Simulation summary

Within RPBE, H interstitial at a basal ⟨a⟩ edge dislocation in Co (cobalt metal) (space group P6₃/mmc, hexagonal) (Burgers vector b = 1/3⟨11-20⟩, dislocation line ∥ ⟨1-100⟩, glide plane (0001), defect spacing along the line 8.7 Å) is found to have a shortest interatomic distance to H at the core of 1.79 angstrom, a net charge of H at the dislocation core from Löwdin population analysis of -0.27 e, a Hirshfeld magnetic moment of H at the dislocation core of 0.01 μ_B, a lowest-energy site to core center distance of 7.1 angstrom and an excess Voronoi volume of the lowest-energy site, evaluated in the undecorated dislocation core of 4.0 %.